{"formula": "SiOₓ glass (x = 1.5, simulated as Si₄₄O₆₆)", "case": "reaction Si-Si + HF → Si-F + H-Si of one molecule with one Si-Si bond, at one 2.34 Å bond picked as typical, with the attacked Si bonded to 2 O and 2 Si, and the leaving Si to 4 Si at angles of 96°, 97° and 104° to the bond, at the transition state", "xc": "r2SCAN+rVV10", "remark": "the glass is a bond-switching model; other bonds change too", "imaginary wavenumber with the rest of the glass held still [cm-1]": 577, "distance from the attacked Si to the leaving Si [Å]": 2.65, "distance from the attacked Si to the molecule's F [Å]": 2.61, "distance from the molecule's F to the transferred H [Å]": 1.43, "distance from the leaving Si to the transferred H [Å]": 1.65}
{"formula": "ZrO₂ in the amorphous state", "case": "reaction Zr-O + NH3 → Zr-NH2 + H-O of one molecule with one Zr-O bond, in the activated complex formed at one typical 2.05 Å bond, where the attacked Zr has 7 O ligands and the departing O binds 3 Zr at 98° and 140° to that bond", "xc": "r2SCAN+rVV10", "remark": "a learned potential made the glass; other bonds change too; the attacked bond doesn't fully break", "imaginary wavenumber with the rest of the glass held still [cm-1]": 1233, "distance from the attacked Zr to the leaving O [Å]": 2.15, "distance from the attacked Zr to the molecule's N [Å]": 2.53, "distance from the molecule's N to the transferred H [Å]": 1.33, "distance from the leaving O to the transferred H [Å]": 1.23}
{"formula": "Si₃₂P₄O₇₄ model of phosphosilicate glass with one phosphorus atom per eight silicon atoms", "case": "reaction Si-O + HBr → Si-Br + H-O of one molecule with one Si-O bond, transition structure for scission of a representative 1.61 Å bond in a 158° Si–O–Si bridge, target Si bound to 4 O, departing O to 2 Si", "xc": "r2SCAN+rVV10", "remark": "the glass is a bond-switching model", "imaginary wavenumber with the rest of the glass held still [cm-1]": 47, "distance from the attacked Si to the leaving O [Å]": 1.93, "distance from the attacked Si to the molecule's Br [Å]": 2.51, "distance from the molecule's Br to the transferred H [Å]": 2.10, "distance from the leaving O to the transferred H [Å]": 1.01}
{"formula": "organosilicate glass (SiCOH) with 25% of its bridges as Si-CH₂-Si (Si₃₂C₁₆O₄₈H₃₂ model)", "case": "reaction Si-O + HF → Si-F + H-O of one molecule with one Si-O bond, transition state of the attack on Si with 3 O and 1 C neighbours, at one 1.62 Å bond chosen for a low-lying TS, the departing O joined to 2 Si at 127° to the bond", "xc": "r2SCAN+rVV10", "remark": "the glass is a bond-switching model; the attacked bond doesn't fully break", "imaginary wavenumber with the rest of the glass held still [cm-1]": 509, "distance from the attacked Si to the leaving O [Å]": 1.73, "distance from the attacked Si to the molecule's F [Å]": 2.00, "distance from the molecule's F to the transferred H [Å]": 1.32, "distance from the leaving O to the transferred H [Å]": 1.09}